Crystal	Case	Functional	Remark	Result
SiGe (F-43m) at a substitutional Bi doping level of 3.7×10²⁰ cm⁻³ (Si-site dopant fraction x = 1.56%)	ordered alloy host at its undoped r2SCAN lattice constants, with a periodic neutral impurity array	r²SCAN	the same calculation in HSE06 missed its lab check	relative change in optical effective mass due to spin-orbit coupling for the undoped host with rigid bands at the same electron density 0.0 %
gadolinium and fluorine co-doped monoclinic ZrO2 (P21/c) with cation-site and anion-site dopant fractions of 12.5% and 6.25% respectively	σ = 0, single SQS configuration, Zr28Gd4O60F4	HSE06	not checked against measurements; 4f levels left out	calculated E_gap (counting any defect levels) 5.5 eV
Si-H oxidation of SiH3-H by HO2⁻(aq)	stepwise oxidative pathway, 1 M etchant, 3 added explicit waters	ωB97M-V/C-PCM//B3LYP-D4	this method missed its lab check	overall free-energy barrier ΔG‡ (25 °C, largest climb from the reactants or any earlier minimum) 75.7 kJ/mol; log10 of the pseudo-first-order Eyring rate constant per bond in s⁻¹ at 25 °C and 1 mol/L etchant -0.5
gaseous ZrCl4 in the saturated vapor over solid ZrCl4	chain compound of P2/c symmetry, 2 formula units per primitive unit cell	rev-vdW-DF2	this method missed its lab check on differences between like compounds; melting and decomposition are ignored; this functional's sublimation energies depend on the pseudopotentials	y_i at T_sat(1 Torr) 1
Co(iPr-dad)2 adsorbed on Si-terminated CoSi2(111)	iPr-dad: 1,4-diisopropyl-1,4-diazabutadiene	detailed balance with unit sticking on r2SCAN+rVV10//rev-vdW-DF2	the same calculation in rev-vdW-DF2 missed its lab check on binding energies	log10 of the rate constant for desorption in s⁻¹ at 200 °C 6.0; log10 of the rate constant for desorption in s⁻¹ at 300 °C 8.4; log10 of the rate constant for desorption in s⁻¹ at 400 °C 10.2
decomposition of adsorbed CCHCH(C)O to adsorbed CCHCHO and adsorbed atomic carbon on the Ru(0001) surface	-	optB88-vdW//rev-vdW-DF2	the same calculation in rev-vdW-DF2 missed its lab check	transition-state energy relative to the adsorbed reactant 0.70 eV
amorphous InGaZnO4 with 6.9 OH per nm²	reaction O-H* + HfCl4 → O-HfCl3* + HCl, 1.16 nm² cell, gas at 10 Pa	transition-state theory on r2SCAN+rVV10	this method missed its lab check on sticking probabilities; one patch of a glass that a learned potential made; the slab has a lower form	log10 of the backward rate constant (s⁻¹) at 250 °C 10.9; base-10 logarithm of the reactive sticking coefficient, 250 °C 0.0
gaseous IrF5	name: iridium pentafluoride	binary-encounter-Bethe (BEB) theory on Hartree-Fock orbitals with an ωB97M-V threshold	not checked against measurements; its ionization threshold is unsure; Hartree-Fock's electronic state may differ from DFT's	ionization rate constant K_iz for Maxwellian electrons at T_e = 2 eV 1.1e-17 m³/s; ionization rate constant K_iz for Maxwellian electrons at T_e = 3 eV 2e-16 m³/s; ionization rate constant K_iz for Maxwellian electrons at T_e = 5 eV 2.8e-15 m³/s; ionization rate constant K_iz for Maxwellian electrons at T_e = 10 eV 2.7e-14 m³/s
monolayer CuInP2S6 in the CuInP2S6-type structure	ε_xx = ε_yy = -4%, uniform P → −P switching in a fixed cell	LDA	not checked against measurements	switching barrier 63.46 meV per 10-atom cell
fluorinated wurtzite ZnO(10-10), with 11.9 F per nm²	reaction Zn(dmae)* + F* + Hdmae(g) → Zn(dmae)2* + HF(g) (dmae = 2-dimethylaminoethoxide) at a top Zn atom (originally bonded to 4 F and 1 O), 1.34 nm² cell	HSE06-D3(BJ)//r2SCAN+rVV10	not checked against measurements; the surface is metastable, as it has a lower form	energy of reaction for ligand uptake -0.20 eV
gas-phase reaction SbH2(OH) → SbH + H2O	-	CCSD(T)//PBE0-D3(BJ)	not checked against measurements; the products need a change of spin	ΔH^‡(298 K), single step 199.6 kJ/mol
Ruddlesden–Popper (RP) compound Sr4Ti3O10	(001) film clamped to the lattice of SrVO3, space group Cmce, the ideal Ruddlesden-Popper cell's axes a ≤ b	PBEsol on r2SCAN+rVV10 geometries	not checked against measurements	average BEC of Sr along a 2.46 e; average Born effective charge of Sr along the b axis 2.46 e; average Born effective charge of Sr along the c axis 2.67 e; average BEC of Ti along a 7.31 e; average Born effective charge of Ti along the b axis 7.31 e; average Born effective charge of Ti along the c axis 5.93 e